DFT results

formula; space group; method; remark; mixing energy relative to CoNi₃ and FeNi₃ in the I4/mmm structure [meV/atom]
FeCo₃Ni₁₂; Amm2; HSE06; doubtful: it includes the strain energy of another functional's geometry; -3.692
Fe₃CoNi₁₂; Amm2; HISS; doubtful: it includes the strain energy of another functional's geometry; -1.842